According to HSE, the (11-20) surface of RuAgCu2 [P3m1, no. 156] (4.0 Å thick film) has a net magnetic moment of 0.37 μB/atom.

According to HSE12, the (101) surface of Co2Pt3Cu [P4/mmm, no. 123] (10.4 Å thick film) has a net magnetic moment of 0.93 μB/atom.

At the GGA-PBEsol level, the (100) surface of MnAg3Se4 [I-42m, no. 121] (5.8 Å thick film) shows a net magnetic moment of 0.25 μB/atom.

At the rVV10 level, a two-dimensional structure of V2SnPt2Se10 [Cm, no. 8] (2-layer-thick film) shows a net magnetic moment of 0.14 μB/atom.

At the r²SCAN level, the (110) surface of Fe2HfF8 [I-42m, no. 121] (10.4 Å thick film) shows a net magnetic moment of 0.73 μB/atom.

According to GGA-PBEsol, MnGaSn [I4/mmm, no. 139] has a net magnetic moment of 0.71 μB/atom.

According to r²SCAN, WFePt2 [I4/mmm, no. 139] has a net magnetic moment of 0.56 μB/atom.

At the DFT-LDA level, the (11-20) surface of Ir3Co [R-3m, no. 166] (8.0 Å thick film) shows a net magnetic moment of 0.37 μB/atom.

At the HSE level, the (110) surface of HfFeIrGa [F-43m, no. 216] (6.5 Å thick film) shows a net magnetic moment of 0.53 μB/atom.

At the r²SCAN level, the (101) surface of Co2PdNi2 [I4/mmm] (10.0 Å film) shows a net magnetic moment of 1.15 μB/atom.

At the HISS level, Cr4AgZnTe5Se3 [Cm] shows a net magnetic moment of 0.81 μB/atom.

According to SOGGA, HfRuFeGa [F-43m] has a net magnetic moment of 0.21 μB/atom.